SrGeOSe2 in P212121
functional: Boltzmann equation in r2SCAN+rVV10
relative coherence contribution to the lattice thermal conductivity at 300 K (BTE, r2SCAN): 17.65 %
ratio of largest to smallest principal lattice thermal conductivity at 300 K from the phonon Boltzmann equation at the r²SCAN level: 1.81
worst-direction phonon thermal conductivity k_ph at 300 K (Boltzmann transport, r2SCAN): 0.69 W/m·K
average phonon linewidth-to-frequency ratio at 300 K from the Boltzmann transport equation with r2SCAN: 2.76 %
average lattice thermal conductivity at 300 K from the Boltzmann transport equation with r2SCAN: 0.90 W/m·K

lithium scandium oxide in I41/amd, wavelength: 589
functional: HSE06 with independent particles, at long wavelengths
static refractive index (HSE06, independent-particle approximation): 1.87
static-limit birefringence Δn(0) at the HSE06 independent-particle level: 0.011

Mg3Nb6O11 in P-3m1
functional: DFT-r2SCAN
ε(0): 13

MgMo3S4 in P-1
functional: DFT-r2SCAN
max. principal κ_L (300 K, BTE, r2SCAN): 2.77 W/m·K